compound  case  functional  remark  result
isolated slab with 6 metal-atom layers built from bulk antipolar Pbca HfO2 in the (100) orientation  O exchanged for NH on both surfaces at 1 per 26 Å² each, indexed to lattice parameters 10.0, 5.2 and 5.0 Å  HSE06 on r²SCAN+rVV10 geometries  not checked against measurements; the bare film is only metastable  energy change from the bare film (per O replaced by NH, taking up NH3 and giving off H2O, negative if favorable) 1.031 eV
α-cristobalite SiO2(101) with 4.9 single silanols per nm²  reaction O-GaMe2* + tBuOH → O-GaMe(OtBu)* + CH4 (co-reactant's ligand exchange; following O-H* + GaMe3 → O-GaMe2* + CH4; the grafted Ga is bonded to one O and one OH of the surface), 1.63 nm² cell  HSE06-D3(BJ)//r²SCAN+rVV10 with a ωB97M-V cluster correction  not checked against measurements  adsorption energy before reaction (negative if bound) -1.02 eV; reaction energy (from the separated reactants to the separated products) -0.69 eV; reaction energy (from the separated reactants to the adsorbed products, before desorption) -0.97 eV; desorption energy of the gaseous product 0.28 eV
alpha-aluminum oxide  vacancy–La complex (VO–LaAl), charge -1, spin 1/2, about C1 symmetry, nucleus: O with 4 Al at 1.85 to 2.08 Å, 2.95 Å from the atom with the most spin  DFT-HSE06  -  net p spin on the atom (in its PAW sphere) 0.016 electrons
silicon (Si)  O–Pt complex (O_{i}–Pt_{Si}), energetically preferred configuration in each charge state  DFT-HSE06  -  transition level above valence band (+1/0) 0.09 eV; pressure coefficient of the transition level's height above the valence band (+1/0) -8 meV/GPa; pressure coefficient of the transition level's depth below the conduction band (+1/0) -10 meV/GPa
isolated Co adatom on Mo(110) with 25% Mg in the top layer  -  transition-state theory on RPBE with r²SCAN+rVV10's prefactor  not checked against measurements; functionals disagree on its spin; the added element's arrangement is assumed  rate per path of hopping in the easiest direction (25 °C) 6.8e-07 s⁻¹; rate per path of hopping in the easiest direction (100 °C) 0.0046 s⁻¹; rate per path of hopping in the easiest direction (250 °C) 110 s⁻¹; rate per path of hopping in the easiest direction (400 °C) 28000 s⁻¹
bare Ru(10-10) following fluorine adsorption, 1.1 × 10¹⁴ cm⁻² F added  reaction HF(g) → F(surface) + 1/2 H2(g), 0.92 nm^2 surface supercell  RPBE//r²SCAN+rVV10  r2SCAN+rVV10 missed its lab check; r2SCAN+rVV10's magnetism here may be an artefact  mean reaction energy (from zero up to this coverage) -0.38 eV